Computed values

crystal  system  functional  remark  result
monoclinic hafnium(IV) oxide  complex of Li in an interstitial position and La on the Hf site, charge +2, spin 1, about C1 symmetry, nucleus: O with 1 O at 2.10 Å and 4 Hf at 2.17 to 2.49 Å, 4.81 Å from the atom with the most spin  HSE06 hybrid DFT  -  ¹⁷O isotropic hyperfine coupling constant -35.7 MHz; ¹⁷O anisotropic HFCC A_aniso (A∥ = A_iso + 2A_aniso) -38.1 MHz; ¹⁷O CQ -7.21 MHz; EFG asymmetry (Vxx − Vyy)/Vzz 0.07; Voronoi spin population of the atom 0.463 electrons; atomic s spin population ρs (PAW sphere) 0.012 electrons
α-aluminum(III) oxide  complex of interstitial O and Hf on the Al site, charge 0, spin 1/2, about C1 symmetry, nucleus: O with 3 Al at 1.79 to 1.99 Å and 1 Hf at 2.00 Å, 3.77 Å from the atom with the most spin  r2SCAN on HSE06 geometries  this charge is never the stable one; in a test radical the isotropic part was over 25% off the all-electron value  ¹⁷O isotropic hyperfine coupling constant -11.9 MHz; ¹⁷O anisotropic HFCC A_aniso (A∥ = A_iso + 2A_aniso) -7.32 MHz